Simulation summary

HgP$_4$(010) (P2$_1$/c), 7.8 Å film
functional: PBEsol
surface energy per unit area: 0.71 J/m2

PtGeSe(100) (Pca2$_1$), 12.0 Å film
functional: PBEsol
surface energy per unit area: 1.19 J/m2

fcc Ti(001), 10.3 Å film
functional: WC
remark: doubtful: it includes the strain energy of another functional's geometry
surface energy per unit area: 1.75 J/m2
measured: Ti (P63/mmc): mean surface energy 1.7 J/m²

Ga$_3$Fe(001) (P4$_2$/mnm), 16.5 Å film
functional: revPBE
remark: doubtful: it includes the strain energy of another functional's geometry
surface energy per unit area: 1.62 J/m2

Ta$_2$Be(101) (I4/mcm), 9.4 Å film
functional: PET-OMAD-S (machine-learned potential)
surface energy per unit area: 3.00 J/m2

NbPS(001) (Immm), 11.9 Å film
functional: r2SCAN+rVV10
remark: doubtful: it includes the strain energy of another functional's geometry
surface energy per unit area: 1.54 J/m2

ordered Zr$_{0.5}$Ti$_{0.5}$N(100) (Pmmn), 9.3 Å film
functional: PBEsol
remark: doubtful: it includes the strain energy of another functional's geometry
surface energy per unit area: 2.65 J/m2

InAlSb2 (R3m), (11-20) surface, 11.2 Å film
functional: MS2
remark: doubtful: it includes the strain energy of another functional's geometry
surface energy per unit area: 0.55 J/m2

Al$_2$AsBi(11-20) (P3m1), 12.8 Å film
functional: MACE-MPA-0 (machine-learned potential)
surface energy per unit area: 0.28 J/m2

rock-salt ZrN (Fm-3m), (001) surface, 9.1 Å film
functional: revPBE
remark: doubtful: it includes the strain energy of another functional's geometry
surface energy per unit area: 1.20 J/m2

ScY$_2$NaS$_4$(010) (C2/m), 3.9 Å film
functional: PBE
surface energy per unit area: 0.81 J/m2

BiLuLi$_2$S$_4$(010) (C2/m), 7.7 Å film
functional: PBEsol
surface energy per unit area: 0.66 J/m2